1:2 ordered perovskite barium cobalt niobate, +4.5% [0001]/[11-20] shear strain
functional: PBEsol+DMFT
maximum long-time d-shell magnetic moment in the paramagnetic phase: 2.836 Bohr magnetons
largest equal-time local magnetic moment of any d shell: 2.873 Bohr magnetons